(11-20)-oriented BaRuPtO6 surface [P312, trigonal], 7.9 Å thin film; r²SCAN+rVV10 (remark: doubtful: it includes the strain energy of another functional's geometry); surface energy 1.05 J/m²
YB4 (yttrium tetraboride) [P4/mbm, tetragonal], (101) slab, 5.2 Å thin film; HSE06; calculated band gap 0.00 eV [measured: bulk YB4 (tetragonal, P4/mbm): band gap 0 eV (a metal, no gap)]
Mg2SeTe [R3m, rhombohedral], sulfur substituting for selenium, 1/16 substitution; r2SCAN; calculated widest gap near the Fermi level 2.363 eV; calculated gap between filled and empty levels 2.363 eV
BaGaAlTe4 [P4/nbm]; BEEF-vdW; formation energy -0.87 eV per atom
CsH2N [P21/m], (110) surface, 9.6 Å film; HSE06; calculated smallest direct gap 2.775 eV
MnNi6Ga [P4/mmm, tetragonal], iron substituting for nickel (next to 4 Mn and 8 Ni), 1/24 substitution; PBEsol+DMFT; largest lasting moment of a d shell in the paramagnet 3.370 μB; largest instantaneous moment of a d shell 3.575 μB
IrBiTe [P213], (001) surface, 16.3 Å film; PBEsol; ionization potential 4.70 eV
Zr3Ge2 [P4/mbm, tetragonal]; r²SCAN+SOC; density of states within about 0.4 eV of the Fermi level 0.686 states/eV per atom
Mg8Rh2Au [C2/m], (001) surface, 18.5 Å film; r²SCAN+SOC (remark: doubtful: it includes the strain energy of another functional's geometry); surface energy 1.46 J/m²
(100)-oriented ZrNbSb surface [Pnma, orthorhombic], 7.3 Å thin film; optB88-vdW; density of states within about 0.2 eV of the Fermi level 0.870 states/eV per atom
ZrTi2Ni9 [R-3m], (0001) surface, 18.7 Å film; LDA; work function 5.19 eV
MnPdO4 [C2/m, monoclinic], 2D slab, 2 layers thick; PBEsol+DMFT (remark: not the ground state); largest lasting moment of a d shell in the paramagnet 2.946 μB; largest instantaneous moment of a d shell 3.147 μB
(010)-oriented IrGaAl4 surface [I41/amd, tetragonal], 6.3 Å thin film; HSE06; density of states within about 0.2 eV of the Fermi level 0.393 states/eV per atom
Li2ScRhO4 [P2/m], Cd substituting for Li (site 2 of 2), 1 in 8; r2SCAN; net spin moment of the cell 1 μB; largest spin moment on one atom 0.189 μB
Ca2LaNbO6 [R3], Ta substituting for Nb, 1 in 4; HSE06; calculated widest gap near the Fermi level 5.354 eV; calculated gap between filled and empty levels 5.354 eV
In6SSe8 [Cm, monoclinic], neutral indium vacancy (site 2 of 6), 45-atom supercell; HSE06+D3(BJ) (remark: doubtful: the cells may differ in a second way, such as a distortion that only some of them made, so their differences needn't come from the stated change); calculated widest gap near the Fermi level 1.033 eV; calculated gap between filled and empty levels 0.000 eV
Ir3Zn2Ga [Cmmm, orthorhombic]; LDA; density of states within about 0.4 eV of the Fermi level 0.494 states/eV per atom
(010)-oriented Sc4CP2 surface [Pbam, orthorhombic], 15.5 Å thin film; vdW-DF3-opt2 (remark: doubtful: it includes the strain energy of another functional's geometry); surface energy 1.82 J/m²
(100)-oriented Rb5Cl4I surface [C2/m, monoclinic], 6.8 Å thin film; r2SCAN; surface energy 0.33 J/m²
K2ScRuO6 [Fm-3m, cubic], neutral oxygen vacancy, 40-atom host supercell, chemical potentials taken from the elemental phases; r²SCAN+rVV10 (remark: doubtful); formation energy 1.83 eV
KAgF4 (potassium tetrafluoroargentate(III)) [I4/mcm, tetragonal], neutral silver vacancy, 24-atom host supercell, chemical potentials taken from the elemental phases; r2SCAN; formation energy 6.94 eV
SrHfO3 [Pnma], Mg substituting for Hf, 1 in 8; HSE06; substitution energy 8.95 eV
Cu4Zn2Sn2Se3STe4 [Cm, monoclinic]; r2SCAN; mean distance from Se to its 4 nearest neighbours 2.504 Å; mean distance from S to its 4 nearest neighbours 2.379 Å
zinc blende magnesium sulfide, neutral magnesium vacancy, 54-atom supercell; r2SCAN; net spin moment of the cell 2 μB; largest spin moment on one atom 0.282 μB